DFT results

r²SCAN run on melt-quenched amorphous InGaZnO4 (quench rate 270 K/ps), Zn atom (bonded to 4 O; 3.69 Å from the defect) at an O vacancy (charge 0; the missing O was bonded to 2 In, 1 Ga and 1 Zn; nearest metals Ga at 1.5 Å, Zn at 2.2 Å, In at 2.3 Å, In at 2.8 Å and Ga at 3.3 Å) (remark: not checked against measurements; a learned potential made the glass; with the core hole its sign may differ) finished: initial-state Zn 1s binding-energy shift (relative to its element's mean in the defect-free film) = 0.10 eV, initial-state Zn 1s binding-energy shift (relative to the same atom without the defect) = -0.20 eV